Computed values

[DFT (r2SCAN)] CaB2S4 in Cc: Bader volume averaged over Ca sites = 15.2 Å3, Bader volume averaged over B sites = 3.7 Å3, Bader volume averaged over S sites = 27.7 Å3
[DFT (r2SCAN)] BaHg2 in P6/mmm: Bader volume averaged over Ba sites = 29.0 Å3, Bader volume averaged over Hg sites = 33.9 Å3
[DFT (r2SCAN)] LaRhAuGa2 in P4/nmm: average Bader charge of La = 1.63 e, average Bader charge of Rh = -1.15 e, average Bader charge of Au = -0.89 e, average Bader charge of Ga = 0.21 e
[r2SCAN shifted to the HSE06 gap] PrNdO2(CN2) in P3m1 (remark: 4f levels left out): E_onset (direct absorption, α = 1/μm) = 5.35 eV, theoretical energy difference ΔE (absorption onset minus band gap) = 0.41 eV, E_onset (direct absorption, α = 10/μm) = 5.74 eV, linear absorption coefficient (direct transitions, 589 nm) = 0.00 per μm, maximum theoretical PV efficiency for a 0.5-micrometer-thick absorber (direct absorption only) = 0.0 %